Simulation summary

organosilicate glass (SiCOH) with one methyl group to each Si (modelled as Si22C22O33H66), reaction Si-CH3 + HBr → Si-Br + CH4 of one molecule with one Si-CH3 bond, at one 1.85 Å bond picked for a low product, with the attacked Si bonded to 2 O and 2 C, and the leaving C to 3 H and 1 Si at angles of 111°, 111° and 112° to the bond | transition-state theory on r2SCAN+rVV10 (remark: not checked against measurements; the glass is a bond-switching model; no tunnelling or back reaction) | log10 of the frequency factor in s⁻¹ at 25 °C, zero-point term included: 11.1 | log10 of the first-order rate constant in s⁻¹ at 400 °C for a molecule adjacent to the bond: 1.2 | log10 per-bond rate (s⁻¹, equilibrated with 1 bar of gas, 400 °C): -3.1 | log10 of the frequency factor in s⁻¹ at 400 °C, zero-point term included: 11.4 | log10 of the first-order rate constant in s⁻¹ at 900 °C for a molecule adjacent to the bond: 5.6 | log10 per-bond rate (s⁻¹, equilibrated with 1 bar of gas, 900 °C): 0.6
clean Ru(0001) surface, surface Ru atom (bonded to 9 Ru, and to Hf of the adsorbate; 0.1 Å below the adsorbate-free surface's top heavy atom) beside intact adsorbed Hf(OEt)4, coverage = 0.63/nm2 | RPBE ΔSCF on r2SCAN+rVV10 geometries (remark: its lab check passed, but had no case like this) | binding energy of the Ru 3d5/2 photoemission line (zero at the Fermi level, calibrated using one measured line): 279.50 eV | ΔBE(Ru 3d5/2) vs. the substrate peak: -0.50 eV
wurtzite AlN, Be_{Al}–Zn_{Al} complex, charge +1, spin 3/2, about Cs symmetry, nucleus: Al with 4 N at 1.87 to 1.90 Å, 1.89 Å from the atom with the most spin, mean of 2 alike | PBEsol on HSE06 geometries (remark: a lower, rearranged state exists; a state with opposed spins is lower; the ground state is unsure; not a gapped ground state in this method) | aluminum-27 nuclear quadrupole coupling eQV_zz/h: 4.57 MHz | site spin magnetisation (Voronoi-cell integration): 0.001 electrons
MgAl2O4 spinel [Fd-3m], Si on Mg's site | HSE06 (remark: a further charge may be stable) | highest stable defect charge state: 2 e | lowest value of q among the stable charge states: 0.00 e